DFT results

Task: estimate the r²SCAN+rVV10 result for C17H8AgF3N2O3S (space group No. 2).
Answer: ΔE_f -0.21 eV/atom

Task: estimate the DFT-r2SCAN result for Al3Cr (space group No. 12).
Answer: ΔE_f -0.14 eV/atom
In experiments on Al3Cr (phase not stated), the formation enthalpy is -12 kcal/mol, or -0.13 eV/atom (298 K).

Q: What does r²SCAN+U give for CuAgSr2F8 (space group No. 2)?
A: The ΔE_f is -2.92 eV/atom.

Q: What does DFT-r2SCAN give for TiNa2Si4O11 (space group No. 87)?
A: The ΔE_f is -2.93 eV/atom.

Task: estimate the DFT-r2SCAN result for BeSeO3 (space group No. 61).
Answer: ΔE_f -1.63 eV/atom

Task: estimate the DFT-r2SCAN result for Au2SbAs (space group R-3m).
Answer: ΔE_f 0.07 eV/atom

Q: What does r²SCAN+U give for VAlO3 (space group No. 1)?
A: The ΔE_f is -2.87 eV/atom.

Q: What does r²SCAN+rVV10 give for NdCe2Tl3S6 (space group No. 12)?
A: The ΔE_f is -1.68 eV/atom.

Q: What does DFT-r2SCAN give for Sc6Ru5Pt (space group Immm)?
A: The ΔE_f is -0.74 eV/atom.

Task: estimate the r²SCAN+rVV10 result for C21H36O8 (space group No. 1).
Answer: ΔE_f -0.38 eV/atom

Task: estimate the DFT-r2SCAN result for Sr2Cu4SnSb3 (space group P-4m2).
Answer: ΔE_f -0.49 eV/atom

Q: What does r²SCAN+rVV10 give for Zr2Te4O11Cl2 (space group P-1)?
A: The ΔE_f is -1.96 eV/atom.